Computed values

AgCuIn4 (space group C2/m) was studied in r2SCAN meta-GGA, where its energy of formation equals 0.01 eV per atom. monoclinic Ge2H6Zn (space group P21/c, #14) was studied in r²SCAN-L (remark: doubtful: it includes the strain energy of another functional's geometry), where its energy of formation equals 0.14 eV per atom. hexagonal MgLi5 (space group P-62m, #189) was studied in OFR2, where its energy of formation equals -0.02 eV per atom. hexagonal HfZrAl (space group P63/mmc, #194) was studied in GGA-PBEsol, where its energy of formation equals -0.32 eV per atom. NbTaCo3Ir (space group R3m) was studied in r2SCAN meta-GGA (remark: doubtful), where its energy of formation equals -0.25 eV per atom. SrMgIn2Ga2 (space group P-3m1) was studied in GGA-PBEsol, where its energy of formation equals -0.30 eV per atom. hexagonal TiIrGe (space group P-62m, #189) was studied in HSE06 hybrid DFT, where its energy of formation equals -0.85 eV per atom. Ba2EuSb2 (space group P-3m1) was studied in MACE-MPA-0 (machine-learned potential), where its energy of formation equals -0.94 eV per atom. monoclinic Ba2HfBiO6 (space group C2/m, #12) was studied in mBEEF (remark: doubtful: it includes the strain energy of another functional's geometry), where its energy of formation equals -2.79 eV per atom. Within SevenNet-0 (machine-learned potential), InP3N4 (space group Cm) (remark: doubtful: it relaxed to a cell whose proportions differ from the given one's by over 8%) is found to have an energy of formation of 0.01 eV per atom. PdCo3Ni4Ge4 (space group P3m1) was studied in GGA-PBEsol, where its energy of formation equals -0.24 eV per atom. trigonal SrRuFeO6 (space group P-31m, #162) was studied in rev-vdW-DF2 (remark: not the ground state; doubtful: it includes the strain energy of another functional's geometry), where its energy of formation equals -1.67 eV per atom. Within GGA-PBEsol, orthorhombic Rb2I3BrF2 (space group Amm2, #38) (Amm2 atomic arrangement with 0% mixed pairs) is found to have an energy of formation of -1.45 eV per atom. rhombohedral CdBiSeS (space group R3m, #160) was studied in HSE06 hybrid DFT (remark: doubtful: it includes the strain energy of another functional's geometry), where its energy of formation equals -0.27 eV per atom. Within GGA-PBEsol, tetragonal Sc3TiPd4 (space group I4/mmm, #139) is found to have an energy of formation of -0.77 eV per atom. trigonal Pb3S2Te (space group P-3m1, #164) (P3m1 atomic arrangement with 17% mixed pairs) was studied in MACE-MPA-0 (machine-learned potential), where its energy of formation equals -0.49 eV per atom.